Calculated properties

harmonic transition-state theory on r²SCAN+rVV10//rev-vdW-DF2 run on formation of cyclo[CCHCHCHCHCH]* and H* from C6H6* on the (111) surface of Pt (remark: the same calculation in rev-vdW-DF2 missed its lab check on barriers) finished: log10 of the forward rate constant in s⁻¹ at 200 °C = -0.8, log10 of the forward rate constant in s⁻¹ at 300 °C = 1.8, log10 of the forward rate constant in s⁻¹ at 400 °C = 3.6, log10 of the site-normalized backward rate constant in s⁻¹ at unit coverages, 300 °C = 6.7, log10 of the reactive sticking coefficient at 300 °C = 0.0
ωB97X-D3(BJ) run on activated complex through which MoOCl3 and SiH2Cl2 exchange ligands in the gas phase to form MoH(O)Cl2 and SiHCl3, doublet path finished: length of the breaking Mo–Cl bond = 2.40 angstrom, Mayer bond order for the Mo-Cl bond being cleaved = 0.65, length of the breaking Si–H bond = 1.63 angstrom, Mayer bond order for the Si-H bond being cleaved = 0.46, r(Mo–H) for the bond being formed = 1.80 angstrom, Mayer bond order (MBO) of the Mo–H bond being formed = 0.45